compound; symmetry; theory; remark; result
CuAgCl2; P-4m2; LDA; -; calculated band gap 0.24 eV
Y4RuCo; I422; HSE; -; density of states within about 0.4 eV of the Fermi level 0.784 states/eV per atom
Mo2WB2; P4/mbm; GGA-PBEsol; without LO-TO splitting; top optical phonon 594 cm-1
CaAuZn2Sn; Fmm2; rev-vdW-DF2; -; density of states within about 0.4 eV of the Fermi level 0.436 states/eV per atom